First-principles data

Task: estimate the PET-OMat-S (machine-learned potential) result for PbZnAg<sub>2</sub>S<sub>4</sub> (I-4).
Answer: B<sub>0</sub> 52 GPa